Relaxed structures from a DFT study of one impact of a neutral 50 eV Ar atom on α-quartz SiO2(0001) with 9.7 geminal silanols per nm², after adding 2.8 HF per nm²; incident along the normal, on a line that passes 1.49 Å from H 2.4 Å above the top and 1.65 Å from O 1.6 Å above the top

They can include metastable forms, forms that only their symmetry keeps from distorting, and reference structures, such as a clean host or a free molecule. Many lattices were held, and may come from another functional. Learned potentials proposed many of the starting structures, and made any amorphous part.

A slab after an impact (1 Ar, 4 F, 30 H, 83 O and 35 Si atoms), relaxed in r2SCAN with the first 49 atoms held:
153
Lattice="6.4392 11.153 0 -12.8783 0 0 0 0 25.8" pbc="T T F"
O -7.98 0.035 2
H 0.004 0.703 2.009
O 0.299 1.628 2
H -4.596 2.296 2.009
O -4.301 3.221 2
H -9.195 3.89 2.009
O -8.9 4.815 2
H -0.916 5.483 2.009
O -0.621 6.408 2
H -5.515 7.076 2.009
O -5.221 8.001 2
H 2.764 8.669 2.009
O 3.058 9.595 2
H -1.836 10.263 2.009
H -6.244 0.006 2.192
H -10.844 1.599 2.192
H -2.565 3.192 2.192
H -7.164 4.786 2.192
H 1.115 6.379 2.192
H -3.485 7.972 2.192
H 4.794 9.565 2.192
O -5.337 0.274 2.441
O -9.937 1.867 2.441
O -1.658 3.46 2.441
O -6.257 5.053 2.441
O 2.022 6.647 2.441
O -2.578 8.24 2.441
O -7.177 9.833 2.441
Si -8.772 0.968 3.098
Si -0.493 2.562 3.098
Si -5.092 4.155 3.098
Si 3.187 5.748 3.098
Si -1.413 7.341 3.098
Si -6.012 8.935 3.098
Si 2.267 10.528 3.098
O -3.202 0.513 3.697
O -7.801 2.107 3.697
O 0.478 3.7 3.697
O -4.122 5.293 3.697
O -8.721 6.887 3.697
O -0.442 8.48 3.697
O -5.042 10.073 3.697
O -0.869 1.538 4.291
O -5.468 3.131 4.291
O -10.068 4.724 4.291
O -1.789 6.317 4.291
O -6.388 7.911 4.291
O 1.891 9.504 4.291
O -2.709 11.097 4.291
Si -2.131 0.726 4.892
Si -6.72 2.317 4.897
Si 1.532 3.945 4.909
Si -3.075 5.554 4.92
Si -7.656 7.098 4.89
Si 0.617 8.711 4.901
Si -3.979 10.312 4.893
O -6.152 0.925 5.497
O -10.835 2.547 5.542
O -2.587 4.143 5.544
O -7.195 5.687 5.525
O 1.109 7.308 5.524
O -3.467 8.907 5.5
O 4.764 10.458 5.519
O 4.435 7.906 6.044
O -11.1 0.003 6.095
O -2.801 1.572 6.092
O -7.378 3.146 6.126
O 0.839 4.794 6.115
O -3.752 6.422 6.13
O -0.106 9.548 6.087
Si 4.299 9.387 6.645
Si -11.151 1.487 6.726
Si -2.868 3.055 6.715
Si -7.389 4.64 6.745
Si -4.018 7.93 6.664
Si -0.143 11.05 6.67
Si 0.938 6.279 6.758
O -5.588 8.224 6.97
O 2.779 9.63 7.144
O -8.063 0.282 7.162
O 0.24 1.695 7.326
O -4.337 3.203 7.352
O -8.766 4.781 7.564
O -0.372 6.615 7.657
O -6.199 4.898 7.813
O 2.175 6.422 7.776
O -1.798 3.233 7.922
O -5.607 0.001 7.967
O -10.104 1.641 7.959
O 5.229 9.493 7.968
O -3.311 8.277 8.068
Si -6.208 8.864 8.337
Si 2.187 10.414 8.431
Si -8.814 0.827 8.493
Si -0.502 2.493 8.528
Si -5.037 4.049 8.538
Si -9.603 5.639 8.653
O -3.174 0.345 8.931
O -5.313 10.045 8.995
H -5.734 10.911 9.126
O 0.47 3.583 9.183
Si -0.645 7.102 9.179
O -1.131 8.657 9.221
O -3.974 5.02 9.25
Si -2.71 9.084 9.343
O -7.875 1.774 9.4
O -8.713 6.766 9.401
O -6.269 7.674 9.431
O -2.748 10.695 9.381
O -0.901 1.393 9.657
O -5.597 3.032 9.656
O 1.941 9.402 9.664
O 2.703 4.701 9.82
O -1.74 6.162 9.852
Si -2.189 0.578 10.193
O 0.663 7.143 10.161
Si -7.383 6.901 10.299
Si -6.67 2.11 10.404
Si 1.534 3.739 10.406
Si -2.912 5.248 10.448
F -6.82 5.46 10.652
Si 1.239 8.509 10.803
O -3.229 8.558 10.774
O 4.917 10.396 10.847
O -10.751 2.311 10.857
O -5.799 0.884 11.021
O -2.139 3.957 11.042
H -4.095 8.868 11.131
H 4.411 9.615 11.142
H -6.152 0.008 11.305
H -4.017 1.279 11.263
O -3.042 1.442 11.289
H -2.594 3.106 11.26
H -0.779 9.151 11.549
H -0.199 4.385 11.637
O 0.774 4.498 11.645
H -6.2 10.003 11.568
F -7.293 2.88 11.652
F -3.672 5.942 11.652
O -7.734 7.692 11.669
O 0.157 9.395 11.662
H -10.338 2.334 11.775
F 2.358 8.138 11.86
H -6.949 8.137 12.073
O -5.604 9.396 12.065
H 1.958 5.341 12.792
H 3.305 6.099 12.95
H -5.334 9.889 12.856
H -8.662 2.575 13.067
Ar -0.143 1.417 13.307
O -9.607 2.659 13.288
O 2.781 5.373 13.327
H -9.722 3.643 13.382
